Formula; Symmetry; Method; Result
BiMn2VO7; Cm, no. 8; LAK; electron band mass 1.08 mₑ
PdFeCo; I4mm, no. 107; GGA-PBE; magnetic moment 1.65 Bohr magnetons per atom